Simulation summary

Crystal & System & Functional & Remark & Core-level C 1s binding-energy shift (relative to C bonded to 3 H and N in gaseous Sb(NMe2)3) [eV] & Final-state (screening) part of the C 1s shift (relative to C bonded to 3 H and N in gaseous Sb(NMe2)3) [eV] \\
\hline
α-cristobalite SiO2(101) surface with 4.9 single silanol groups per nm² & C atom (in C6H19N3Sb; bonded to 3 H and N; C-N 1.45 Å; one of 4 alike) of reacted Sb(NMe2)3 (turned into C6H19N3Sb (with H from the slab, on O)), coverage 0.61 per nm² & r²SCAN ΔSCF on r²SCAN+rVV10 geometries & not checked against measurements; other products may be lower; less sure, as electrons probably drifted into a level that the hole pulls down & 0.28 & -0.51 \\